Calculated properties

Crystal & Case & Method & Remark & Result \\
\hline
the reaction Rh(CH3C(O)CHC(CH2)O)(CO)2* → Rh(CO)2* + CH3C(O)CHC(CH2)O* on Rh(100) & - & optB88-vdW//rev-vdW-DF2 & this method puts whole depositions too far uphill & reaction energy (each species adsorbed separately) -0.14 eV \\
AlH(CH$_3$)$_2$* → AlH(CH$_3$)* + CH$_3$* on Cl-precovered (8.6 nm⁻²) Al/Sc-terminated Al$_3$Sc(111) & in-plane cell area 1.16 nm² & r2SCAN+rVV10//rev-vdW-DF2 & this method puts whole depositions too far uphill; an adsorbed state may be short-lived & reaction energy (each species adsorbed separately) -0.12 eV \\
normal-density amorphous SiO$_2$ generated by bond switching & reaction Si-O + H2 → Si-H + H-O of one molecule with one Si-O bond, single reaction site picked for a low TS: breaking bond 1.64 Å, first shell of attacked Si 4 O, first shell of leaving O 2 Si, angle at leaving atom 129° & r2SCAN on r2SCAN+rVV10 geometries & the same calculation in r2SCAN+rVV10 missed its lab check on reaction energies; the glass is a bond-switching model & reaction energy (from the free gas and the empty glass, negative if favourable) 1.26 eV \\
β-Si$_3$N$_4$(0001) with respective NH$_2$ and NH surface densities of 6.0 and 6.0 nm⁻² & reaction N-H* + N-Zr(NMe2)3* → (N)2Zr(NMe2)2* + HNMe2 (later ligand exchange; following N-H* + Zr(NMe2)4 → N-Zr(NMe2)3* + HNMe2; the grafted Zr is bonded to one NH and one NH2 of the surface), in-plane supercell area of 1.50 nm² & rev-vdW-DF2//r2SCAN+rVV10 & not checked against measurements; may be largely strain & reaction energy (to the separated products) 0.65 eV; reaction energy (to the adsorbed products, before desorption) 0.01 eV; desorption energy of the gaseous product 0.64 eV \\
HI* → H* + I* on Cl-precovered Ru(0001) (6.9 Cl/nm²) & in-plane cell area 1.02 nm² & RPBE//rev-vdW-DF2 & not checked against measurements & reaction energy (each species adsorbed separately) -1.07 eV \\
clean (110) surface of tungsten & etch step CH3F(g) → CH3 (on 3 W) + F (on 1 W) (CH3F breaking its C-F bond), surface area of 1.13 nm² per cell & rev-vdW-DF2//r2SCAN+rVV10 & not checked against measurements & reaction energy (from the separated reactants to the product) -2.56 eV \\
SiH$_3$Cl(ads) → SiH$_3$(ads) + Cl(ads) on WSi$_2$(112) (tetragonal, Si termination, O precoverage 12.9 nm⁻²) & in-plane cell area 1.24 nm² & r2SCAN+rVV10//rev-vdW-DF2 & not checked against measurements; the surface itself rearranges; it may split as it lands; may include a further rebuilding of the surface & reaction energy (each species adsorbed separately) -0.47 eV \\
the reaction SiHF* → SiH* + F* on Si-terminated ZrSi2(021) (axes c < a < b) & - & optB88-vdW//rev-vdW-DF2 & not checked against measurements & reaction energy (each species adsorbed separately) -0.33 eV \\
La$_2$O$_3$ with an amorphous structure & reaction La-O + H2O → La-OH + H-O of one molecule with one La-O bond, one typical site: 2.35 Å bond, attacked La with 6 O neighbors, leaving O with 4 La neighbors, angles to the bond 92°, 100° and 159° & PBE0-D3(BJ) on r2SCAN+rVV10 geometries & the same calculation in r2SCAN+rVV10 missed its lab check on reaction energies; a learned potential made the glass; other bonds change too; the search is unsure in glasses with a metal; the molecule splits at another bond first; the attacked bond doesn't fully break & reaction energy (from the free gas and the empty glass, negative if favourable) -1.65 eV \\
hydroxylated monoclinic-phase HfO$_2$($\bar{1}$11) at 2.3 terminal plus 2.3 bridging OH per nm² & reaction O-H* + O-SiH3* → (O)2SiH2* + H2 (later ligand exchange; following O-H* + SiH3(NiPr2) → O-SiH3* + HNiPr2; the grafted Si is bonded to two O of the surface), in-plane supercell area of 1.31 nm² & r2SCAN+rVV10 & not checked against measurements & reaction energy (to the separated products) 0.06 eV; reaction energy (to the separated products, at the best site found) -0.39 eV; reaction energy (to the adsorbed products, before desorption) 0.18 eV \\
otherwise adsorbate-free GaN(10$\bar{1}$0) surface & reaction C2H5* + H* → C2H6(g) (recombinative desorption) at two top atoms that face each other across a trough (Ga-C2H5 and N-H), A = 1.32 nm² per surface cell & rev-vdW-DF2//r2SCAN+rVV10 & not checked against measurements & reaction energy (to the separated products) 0.97 eV; reaction energy (to the adsorbed products, before desorption) 0.67 eV; desorption energy of the gaseous product 0.31 eV \\
CH$_3$OH* → CH$_2$OH* + H* on Mo(321) already carrying 1.2 × 10¹⁴ C$_6$H$_6$/cm² & in-plane cell area 1.67 nm² & r2SCAN+rVV10//rev-vdW-DF2 & not checked against measurements & reaction energy (each species adsorbed separately) -0.79 eV \\